Simulation summary

Calculations on hexagonal AlCu₂Dy [P6₃/mmc, no. 194] with DFT (r2SCAN) yield a line resistivity at 8 nm linewidth and 300 K (square cross-section, r2SCAN with any spin-orbit coupling correction) of 27.5 micro-ohm cm, a Drude relaxation time at 300 K (r2SCAN, with any spin-orbit correction) of 9.3 fs, a phonon contribution to the resistivity at 77 K from Ziman's formula with the r2SCAN functional and any spin-orbit coupling (SOC) correction of 3.65 micro-ohm cm, an unscreened free-carrier plasma energy (r2SCAN meta-GGA, any SOC correction included) of 4.98 eV, a phonon-limited TCR at 300 K (r2SCAN, including any SOC correction) of 0.358 % per K and a ratio of worst-direction to best-direction resistivity in r2SCAN, after any SOC correction of 1.97. With DFT (r2SCAN), we obtain for orthorhombic AgBa₂CoN₂ [Pmmm, no. 47] (remark: without scattering by electrons or spins) a κL along a at 300 K (BTE, r2SCAN) of 13.38 W m⁻¹ K⁻¹, a BTE-calculated b-direction phonon thermal conductivity κph at 300 K in r2SCAN of 4.69 W m⁻¹ K⁻¹, a lattice thermal conductivity along the c axis at 300 K (BTE, r2SCAN) of 2.13 W m⁻¹ K⁻¹, an isotopically pure average lattice thermal conductivity at 300 K (r2SCAN, BTE) of 6.75 W m⁻¹ K⁻¹ and a largest eigenvalue of κ_lat (r2SCAN, phonon BTE, T = 300 K) of 13.38 W m⁻¹ K⁻¹. With r2SCAN, intrinsic part, bands filled at 300 K, we obtain for niobium tin carbide MAX phase [P6₃/mmc, no. 194] an unconventional spin Hall conductivity (r²SCAN, spin polarisation along the spin flow) of 39 ħ/e S/cm and a spin-Hall conductivity (SHC) at the r²SCAN level of -138 ħ/e S/cm. With linear response in PBEsol, we obtain for LaNbSi3 [P63/mmc] a dimensionless e-ph coupling constant of 0.55. With DFT (r2SCAN), we obtain for tetragonal AlInTe₄Zn [I4̄, no. 82] a bulk elastic modulus of 32 GPa. With DFT (r2SCAN), we obtain for the monoclinic AlCs₃O₃(010) surface [P2₁/c, no. 14] a γ_surf of 0.15 J/m². Calculations on the rhombohedral holmium oxyfluoride(0001) surface with DFT (r2SCAN) yield a γ_surf of 0.55 J/m². With r2SCAN+rVV10, we obtain for tetragonal Bi₃Dy₄Te [I4/mmm, no. 139] a volume of 30.3 Å^3/atom. With hybrid DFT (HSE06), we obtain for CuPt-ordered AlAs₂Ga [R3m, no. 160] a calculated band gap Eg of 1.77 eV. Calculations on KSbP2Se6 [P21] with r2SCAN+rVV10 yield a net magnetization of 0.00 μB/atom. Calculations on hexagonal Ge₂Mn₆Sn₄Y [P6/mmm, no. 191] with DFT (r2SCAN) yield an E_f of -0.25 eV/atom. With hybrid DFT (HSE06), we obtain for Sr2Ti3O8 [C2/m] a net magnetization of 0.00 μB/atom. Calculations on monoclinic Au₂STe [Cm, no. 8] with r2SCAN+rVV10 yield a phonon mean free path at 50% cumulative lattice thermal conductivity at 300 K (BTE, r2SCAN) of 29.6 nm and a four-phonon contribution to the total scattering rate of heat-carrying phonons at 300 K (BTE, r2SCAN) of 17.8 %. With linear response in r2SCAN, we obtain for hexagonal CaPd₅ [P6/mmm, no. 191] a λep (r2SCAN, with any SOC correction) of 0.44. Calculations on rhombohedral Bi₃InTe₆ [R3m, no. 160] (temperature: 300, bands: hse06) with Boltzmann transport with scattering in proportion to the density of states (r2SCAN's bands fitted to HSE06's, with spin-orbit coupling) yield a thermopower of the undoped material at 300 K with DOS-proportional scattering of -115 μV/K. Calculations on cubic Pd₁₃Te₃ [Fd3̄m, no. 227] with DFT (r2SCAN) yield a plasma energy ħω_p (r2SCAN) of 3.69 eV, a 300 K resistivity of 8-nm-wide square nanowires calculated with the r²SCAN functional of 67.6 micro-ohm cm, a ρph(77 K) from Ziman's formula with r2SCAN of 10.15 micro-ohm cm, a τ_Drude(300 K) of 7.6 fs, a temperature coefficient of resistivity (TCR) due to electron-phonon scattering at 300 K, calculated with r2SCAN of 0.343 % per K and a r2SCAN electrical resistivity anisotropy ratio (max/min) of 1.00.